F-43m 3C-SiC with In impurities filling 3.7% of the C sites (N_In = 1.8×10²¹ cm⁻³), regularly spaced neutral dopants, constrained to the pristine r2SCAN cell, no SO coupling / LAK on r²SCAN geometries (remark: not checked against measurements) / band velocity relative to the undoped band's (corrected for the array's band folding, valence band, at the level that one hole per dopant would reach) 0.66 / spectral weight kept by the unfolded band (valence band, at the level that one hole per dopant would reach) 66 % / share of the band on In (valence band, at the level that one hole per dopant would reach) 1.9 % / share of the band on the replaced atom before doping (valence band, at the level that one hole per dopant would reach) 2.7 %
clean Cu(111), reaction CF3COOH → O2CCF3* + H*, surface cell area 0.88 nm² / optB88-vdW//r²SCAN+rVV10 (remark: not checked against measurements) / reaction energy (from the separated reactants to the adsorbed products) -0.90 eV
layered hexagonal GaN alloyed with Sc (33.3% of the cation sublattice), flat layers imposed, ε_xx = ε_yy = +3% referred to the wurtzite phase's (0001) plane, one SQS realization, Ga32Sc16N48 / r²SCAN (remark: not checked against measurements) / energy relative to the wurtzite film 184.3 meV per formula unit
hydroxylated monoclinic ZrO2(001), with 7.5 bridging OH per nm², reaction O-H* + Hf(NEtMe)4 → O-Hf(NEtMe)3* + HNEtMe (first ligand exchange), cell area 1.07 nm² / r²SCAN+rVV10 (remark: not checked against measurements) / adsorption energy before reaction (negative if bound) -2.37 eV / reaction energy (from the separated reactants to the separated products) -1.56 eV / reaction energy (from the separated reactants to the separated products, at the best site found) -2.79 eV / reaction energy (from the separated reactants to the adsorbed products, before desorption) -2.57 eV / desorption energy of the gaseous product 1.01 eV
the gas-phase abstraction NbBr5 + H → NbBr4 + HBr / PW6B95-D3(BJ)//ωB97X-D3(BJ) (remark: the same calculation in ωB97M-V missed its lab check on activation energies) / activation enthalpy at 298 K (from separated reactants, doublet path) -3.5 kJ/mol
sixth intermediate in the aqueous oxidation of the Ge-Ge bond of GeF3-GeH3 (a cluster model of germanium) by HO2⁻, 3 further explicit waters, etchant at 1 mol/L, multistep oxidation; at this point: with the bond broken and nothing in its place / B3LYP-D4/C-PCM / Ge-Ge distance (bond to the leaving group) 7.226 Å
the reaction Ru(dmbd)(CO)3(g) + 1/2 (CH3)3CNH2(g) → Ru(s) + 3/2 dmbd(g) + 3/2 CO2(g) + 1/2 HCN(g), dmbd: 2,3-dimethylbutadiene / optB88-vdW//rev-vdW-DF2 (remark: this method missed its lab check, putting depositions too far uphill) / electronic reaction energy 0.81 eV / reaction free energy with each gas at 1 bar (200 °C) -0.56 eV / reaction free energy with each gas at 1 bar (300 °C) -0.83 eV / reaction free energy with each gas at 1 bar (400 °C) -1.09 eV
polar Pca2₁ Hf0.5Zr0.5O2 containing Gd on 6.25% of cation sites together with compensating O-site vacancies on 1.56% of O sites, no applied stress, one SQS realization with cell contents Hf15Zr15Gd2O63 / DFT-LDA (remark: not checked against measurements) / mean optical permittivity 5.26
amorphous SiO2 with 4.1 F per nm², with adsorbed H2S, undissociated, 0.69 molecules/nm² / RPA@PBEsol//r²SCAN+rVV10 (remark: not checked against measurements; one small patch, and a learned potential made the glass; the surface is metastable, as it has a lower form) / adsorption energy (negative if bound) -0.19 eV
InGaZnO4 in a low-density amorphous state at 4.75 g/cm³, O atom (bonded to 1 In, 2 Ga and 1 Zn; 3.13 Å from the defect) at an O vacancy (charge 0; the missing O was bonded to 1 In, 1 Ga and 2 Zn; nearest metals Zn at 2.1 Å, Ga at 2.2 Å, In at 2.3 Å, Zn at 2.4 Å and Zn at 3.0 Å) / r²SCAN (remark: such values missed their lab check; a learned potential made the glass) / quadrupole coupling C_Q of ¹⁷O -3.31 MHz / field-gradient asymmetry η 0.69
reaction TaBr5(g) + Si2Cl6(g) + 11/2 H2(g) → TaSi2(s) + 5 HBr(g) + 6 HCl(g) / optB88-vdW//rev-vdW-DF2 (remark: this method missed its lab check, putting depositions too far uphill) / electronic reaction energy 7.81 eV / reaction free energy with each gas at 1 bar (200 °C) 5.21 eV / reaction free energy with each gas at 1 bar (300 °C) 4.68 eV / reaction free energy with each gas at 1 bar (400 °C) 4.17 eV
BN in F-43m, interstitial P, charge +3 / r²SCAN / distance from P to N (the 3 nearest N) 1.68 Å / stretching force constant between P and N (the 3 nearest N) 19.1 eV/Å² / distance from P to N (the 4th nearest N) 1.79 Å / stretching force constant between P and N (the 4th nearest N) 5.5 eV/Å² / distance from P to B (the nearest B) 1.91 Å / stretching force constant between P and B (the nearest B) 11.5 eV/Å²
Si(100)-(2×1) with 0.5 ML OH and 0.5 ML H (one of each on every dimer, OH all on one side of the row), band of the antisymmetric C-H stretch of CH2 bonded to C and N (the lower in wavenumber of 2 such; one mode per cell) at the reacting site after the step O-H* + Hf(NEtMe)4 → O-Hf(NEtMe)3* + HNEtMe, 1.2 nm² surface cell / GGA-PBEsol (remark: the product may have lower forms) / harmonic wavenumber 2867 cm-1
LaAlO3 perovskite, (001) film at +1% biaxial strain, space group Imma, pseudocubic axes a ≤ b / DFT-LDA (remark: the same calculation in PBEsol on the r2SCAN+rVV10 structure missed its lab check) / optical permittivity along a 4.78 / optical permittivity along b 4.78 / optical permittivity along c 4.69
Hf(OH)2F–OHf(OH)3 + H2O (aqueous Hf–O cleavage, HfO2 cluster model), pure-water hydrolysis, 3 explicit water molecules added / ωB97M-V/SMD//B3LYP-D4 (remark: this method missed its lab check; the metal has fewer neighbors than in many solids, so may react far more easily than its film; the metal may hold too few waters; ωB97M-V's barriers on metals are below measured ones; forms with a further bridge, which can be much lower, were left out) / gas-phase electronic part of the Gibbs energy barrier at 25 °C 102.1 kJ/mol / continuum solvation part of the Gibbs energy barrier at 25 °C -46.1 kJ/mol / zero-point part of the Gibbs energy barrier at 25 °C -1.4 kJ/mol / thermal enthalpy part of the Gibbs energy barrier at 25 °C -3.6 kJ/mol / entropic (-TΔS) part of the Gibbs energy barrier at 25 °C 8.4 kJ/mol
Fd-3m Ge_(1−x)Te_x with x = 1.56% (6.8×10²⁰ substitutional Te atoms per cm³), neutral dopants in a periodic supercell, undoped r2SCAN lattice parameters, without SOC, CBM taken at L / HSE06 on r²SCAN geometries (remark: this method missed its lab check) / rise of the absorption edge (undoped host with as many electrons in rigid bands) 0.596 eV / optical effective mass (undoped host with as many electrons in rigid bands) 0.203 m_e / unscreened plasma energy (undoped host with as many electrons in rigid bands) 3.05 eV
A-type La2O3, oxygen divacancy (VO–VO), charge +1, spin 1/2, on the O site with 6 La at a mean 2.73 Å and the O site with 4 La at a mean 2.39 Å, about Cs symmetry, nucleus: O with 6 La at 2.55 to 2.80 Å, 6.18 Å from the atom with the most spin, mean of 2 alike / PBEsol on HSE06 geometries / isotropic ¹⁷O hyperfine coupling a -4.60 MHz / axial ¹⁷O hyperfine coupling b (A∥ = a + 2b) -0.71 MHz / quadrupole coupling eQVzz/h of ¹⁷O 0.35 MHz / net spin on the atom (in its Voronoi cell) 0.007 electrons
a-HfO2 (6.7 OH/nm²), Si atom (bonded to N and 3 C) of intact adsorbed SiMe3(NMe2), adsorption density 0.84 nm⁻² / r²SCAN ΔSCF on r²SCAN+rVV10 geometries (remark: not checked against measurements; one small patch, and a learned potential made the glass) / core-level Si 2p3/2 binding-energy shift (relative to Si bonded to N and 3 C in gaseous SiMe3(NMe2)) -0.47 eV / initial-state part of the Si 2p3/2 shift (relative to Si bonded to N and 3 C in gaseous SiMe3(NMe2)) 0.55 eV / final-state (screening) part of the Si 2p3/2 shift (relative to Si bonded to N and 3 C in gaseous SiMe3(NMe2)) -1.02 eV
Pd2SrP2 in I4/mmm, cell and coordinates from the r²SCAN meta-GGA / HSE / ballistic conductance per area (across the (001) plane) 0.624 ×10¹⁵ S/m² / ballistic conductance per area (across the (100) plane) 0.479 ×10¹⁵ S/m² / ballistic conductance per area (across the (110) plane) 0.482 ×10¹⁵ S/m² / ballistic conductance per area (across the (101) plane) 0.514 ×10¹⁵ S/m² / ballistic conductance per area (across the (111) plane) 0.497 ×10¹⁵ S/m²
the gas-phase dissociation SiF2Cl → SiF2 + Cl / ωB97M-V//ωB97X-D3(BJ) (remark: not checked against measurements) / bond dissociation energy at 0 K 2.47 eV
S at the coincidence interface of Mo(001) with TiN(001), one solute atom per 0.79 nm², matched at 8:9 surface cells, rotated by 45°, TiN strained by -0.7% and -0.7% / RPBE (remark: not checked against measurements; an idealized interface, with no sites tried inside the TiN) / segregation energy from a substitutional site in bulk Mo (negative if bound) (most stable site) -2.33 eV
amorphous Si3N4 film surface with NH2 and NH site densities of 4.3 and 4.3 nm⁻², respectively, tetrakis(dimethylamido)titanium adsorbed on a full inhibitor layer of acetylacetone (enol) (bound by Hacac + NH2* → C5H7O2* + NH3; 3.4 per nm²), less one molecule per cell,, surface cell area 1.16 nm² / r²SCAN+rVV10 (remark: not checked against measurements; one patch of a glass that a learned potential made; the slab has a lower form) / molecular adsorption energy (negative if bound) -0.66 eV
a free-standing (001) film of 10 cation layers cut from rutile (P42/mnm) TiO2, 2×2 cell, with 2 H2O taken up on each face per 84 Å² cell / r²SCAN on r²SCAN+rVV10 geometries (remark: not checked against measurements; sensitive to the arrangement of H) / magnitude of the difference between its faces' vacuum levels 0.00 eV
amorphous Ga-Zn oxide (Ga:Zn = 2:1), Ga atom (with a share of the trapped electrons; neighbours O at 1.85, 1.87 and 1.98 Å; nearest metal Ga at 2.60 Å; 1.66 Å from the defect) at an O vacancy (charge 0; the missing O was bonded to 2 Ga and 1 Zn; nearest metals Ga at 1.5 Å, Ga at 1.7 Å, Zn at 2.2 Å, Ga at 3.2 Å and Ga at 3.3 Å) / r²SCAN (remark: such values missed their lab check; a learned potential made the glass) / quadrupole coupling C_Q of ⁷¹Ga 23.6 MHz / field-gradient asymmetry η 0.49
gas-phase dissociation Se(iPr)Cl⁺ → SeCl + iPr⁺ / ωB97M-V//ωB97X-D3(BJ) (remark: not checked against measurements) / dissociation energy at 0 K 1.26 eV
Ge, Cu interstitial (Cu_{i}), q = +1, n_def = 1 × 10²⁰ cm⁻³, no scattering by free carriers / r²SCAN + T-matrix and Boltzmann transport (remark: this method missed its lab check on dopants that give free carriers; rough, as an atom is too loosely held to be harmonic) / lattice thermal conductivity at 200 K 63.0 W/(m K) / lattice thermal conductivity at 400 K 33.8 W/(m K) / lattice thermal conductivity at 600 K 23.1 W/(m K)
rutile SnO2 in P42/mnm, H interstitial adjacent to a N-for-O substitution (H_{i}–N_{O}), charge +1, spin 1/2, about Cs symmetry, nucleus: Sn with 5 O at 2.02 to 2.24 Å and 1 N at 2.10 Å, 2.1 Å from the atom with the most spin, mean of 2 alike / PBEsol on HSE06 geometries (remark: a lower, rearranged state exists; the isotropic part lacks core polarization) / isotropic ¹¹⁹Sn hyperfine coupling a 401 MHz / axial ¹¹⁹Sn hyperfine coupling b (A∥ = a + 2b) 7.84 MHz
Ti in P63/mmc, C atoms dispersed at random in the lattice interstices, 12.0 for every 100 atomic sites of the perfect crystal / r²SCAN on PBEsol geometries / rough share of the projected density of states at the Fermi level (on Ti) 99 % / rough share of the projected density of states at the Fermi level (on C) 1 %
ferroelectric Pca21-phase Hf0.75Zr0.25O2 with uncompensated V_O (3.12% of O sites), zero stress, single Hf24Zr8O62 SQS, single domain, axis 1 ∥ long axis, axis 3 ∥ P (fluorite reference) / DFT-LDA (remark: not checked against measurements) / elastic constant C44 93 GPa / elastic constant C55 99 GPa / elastic constant C66 140 GPa
gas-phase oxidative addition of NH3 to Ir(Me-amd)(CO)2 to give IrH(Me-amd)(NH2)(CO)2, Me-amd: N,N'-dimethylacetamidinate / ωB97M-V//ωB97X-D3(BJ) (remark: this method missed its lab check on activation energies) / activation enthalpy at 298 K (from separated reactants, singlet path) 147.6 kJ/mol
reactant complex of the gas-phase reaction Hf(CH3O)3Cp + SiH(NH2)3 → HfH(CH3O)2Cp + Si(NH2)3(OCH3), singlet; second reactant: a molecular model of a hydride on nitride; surface modeled: silicon nitride / ωB97X-D3(BJ) / Hf-O distance (bond that the reaction breaks) 1.99 Å / Hf-O Mayer bond order (bond that the reaction breaks) 0.85 / Si-H distance (bond that the reaction breaks) 1.48 Å / Si-H Mayer bond order (bond that the reaction breaks) 0.96 / Hf-H distance (bond that the reaction forms) 3.73 Å / Hf-H Mayer bond order (bond that the reaction forms) 0.00
gas-phase reaction HfI4 + cyclo[CH2SiH2CH2SiH2] → Hf(CH2SiH2CH2SiH2I)I3, second reactant: a molecular model of a carbosilane ring of two Si; surface modeled: a low-k organosilicate / PBE0-D3(BJ)//ωB97X-D3(BJ) (remark: not checked against measurements; the new group bends back onto the metal, which a surface may not allow; the bond is only partly broken in the product) / reaction enthalpy at 298 K -20.3 kJ/mol